[PBEsol] tetragonal As₂Mg₄S [P4/mmm]: DOS near E_F (about ±0.2 eV) = 0.406 states/eV per atom
[rigid-ion Morse (force field)] tetragonal ordered BaZr₀.₅Ti₀.₅O₃ [P4/mmm], uniaxial [110] strain of +2%: cell volume per atom = 13.9 Å3/atom
[PBEsol] Hf2ZrNbO8 [Pmm2], -2% biaxial strain in the (001) plane: unit cell dimension a = 3.484 Å, unit-cell edge length b = 3.485 Å, lattice parameter c = 10.30 Å, density = 8.884 g/cc, average nearest-neighbor distance = 2.037 Å, shortest O nearest-neighbour distance = 2.017 Å
[PBEsol] TaNb2N3 [C2/m]: cell volume per atom = 10.5 Å3/atom
[PBEsol] In2AlGaSb3As [Amm2]: cell volume per atom = 30.0 Å3/atom
[optB88-vdW] Mn2SbBr [P3m1]: heat of formation = -0.01 eV/atom
[r2SCAN] Ta2W2Mo3 [C2/m], -1.6% biaxial strain in the (001) plane: longest Ta bond length in the first coordination shell = 2.836 Å, (001) out-of-plane strain = 1.999 %
[MACE-MPA-0 (machine-learned potential)] cubic cadmium selenide [F4̄3m], +2% biaxial strain parallel to (001), zero out-of-plane strain: energy difference ΔE with respect to the unstrained lattice = 6.003 meV atom⁻¹, average of the two in-plane principal stresses (tension taken as positive) = 1.535 GPa
[PET-MAD-S 1.6 (machine-learned potential)] SrHfMoO6 [F-43m]: wavenumber of the lowest-lying optical phonon at the Brillouin zone centre (negative if imaginary) = -81.46 1/cm
[PBE] orthorhombic CdCu₂S₂SnTe₂ [Fmm2]: calculated band-gap energy = 0.00 eV
[GFN1-xTB (tight binding)] hexagonal tungsten disulfide [P6₃/mmc], +3.6% biaxial strain parallel to (0001), zero out-of-plane strain: calculated band-gap energy = 1.10 eV [experiment: unstrained WS2 (P63/mmc): band gap 1.4 eV (bulk, indirect)]
[r2SCAN] monoclinic As₄In₆PSb [Pm], under biaxial strain of +2% in the (001) plane: energy difference ΔE with respect to the unstrained lattice = 8.187 meV atom⁻¹, average of the two in-plane principal stresses (tension taken as positive) = 2.189 GPa
[PBE0@PBE] rhombohedral ordered ZnSn₀.₅Si₀.₅O₃ [R3], shear strain of +3.38% between the [0001] and [11̄00] directions: calculated band-gap energy = 4.35 eV
[PBEsol] trigonal AlAuSn₂ [P3̄m1], with the lattice vectors of AuInSn₂: DOS near E_F (about ±0.2 eV) = 0.397 states/eV per atom, mean Fermi velocity ⟨v_F⟩ = 9.396 10⁵ m/s
[PBEsol] cubic perovskite CsCdF3 [Pm-3m], -1% biaxial strain in the (001) plane: wavenumber of the lowest-lying optical phonon at the Brillouin zone centre (negative if imaginary) = 79.28 1/cm
[PBEsol] orthorhombic CoFeNi₂ [Pmmm]: unit cell dimension a = 2.440 Å, unit-cell edge length b = 3.550 Å, lattice parameter c = 4.889 Å, density = 9.103 g/cc, average nearest-neighbor distance = 2.423 Å, shortest Ni nearest-neighbour distance = 2.405 Å